We ran LAK on r²SCAN geometries on an O atom (bonded to 2 Ga and 1 Zn; 3.94 Å from the defect) at interstitial H (charge -1; as a hydroxyl; nearest metals Ga at 2.4 Å, In at 2.5 Å, In at 2.7 Å, In at 2.9 Å and In at 3.1 Å) in a-InGaZnO4 (remark: such values missed their lab check; a learned potential made the glass; metals trap two of the electrons, and in HSE06 such forms are almost never as stable as charge +1; includes a lasting rearrangement of the glass) and found that its ¹⁷O QCC (C_Q) is 5.28 MHz.